DFT results

Formula, System, Functional, Calculated minimum vertical band gap [eV], experiment
sphalerite-type CdTe, +1.6% uniaxial deformation along [110], DFT-PBEsol, 0.591, "unstrained CdTe (cubic, F-43m): band gap = 1.45 eV"